DFT results

We ran DFT-r2SCAN on the (11-20) surface of Cu2NiLa in R3m, no. 160 (8.2 Å slab) and found that its ⟨dNN⟩ is 2.461 angstrom, its extent of the slab's atomic coordinates along the surface normal is 6.482 angstrom and its separation of the closest pair of atoms is 2.350 angstrom.